Simulation summary

- Ti2AlCu [P4/mmm]: PBEsol E_f -0.25 eV per atom